First-principles data

We ran PET-OMAD-S (machine-learned potential) on orthorhombic La1 Sb2(110) surface [#64] (4.5 Å film) and found that its surface energy γ is 0.51 J/m2.
When a neutral C vacancy (site 3 of 3) in Si2CGe [Pmm2] (32-atom cell) is calculated with GFN1-xTB (tight binding), the D(E) averaged from about 0.4 eV below to about 0.4 eV above EF is 0.223 states/eV per atom.